RPBE-D3//r2SCAN+rVV10 run on Cl2 adsorbed on bare α-Al2O3(0001), coverage 0.73 per nm², intact (remark: not checked against measurements; at best metastable, as a reacted form is lower in r2SCAN+rVV10) finished: energy of adsorption, negative when adsorption is favorable = -0.59 eV
HSE06-D3//r2SCAN+rVV10 run on WF₆/α-quartz SiO₂(0001) (bare, Si–O–Si-terminated), molecular adsorption, coverage 0.70 nm⁻² (remark: not checked against measurements) finished: energy of adsorption, negative when adsorption is favorable = -0.35 eV
rev-vdW-DF2//r2SCAN+rVV10 run on atomic Cl adsorbed on Si(111), with one CH3 on each top Si atom, coverage 0.87 per nm² (remark: not checked against measurements; the gap nearly closes, so it's sensitive to the cell and method) finished: energy of adsorption, negative when adsorption is favorable = -1.20 eV, energy of adsorption from half an isolated Cl₂ molecule = 0.21 eV
rev-vdW-DF2//r2SCAN+rVV10 run on EtSH adsorbed on fluorinated monoclinic HfO2(-111), with 18.3 F per nm², molecular adsorption, coverage 0.76 nm⁻² (remark: not checked against measurements; the surface is metastable, as it has a lower form; a bond of the surface opens) finished: energy of adsorption, negative when adsorption is favorable = -0.77 eV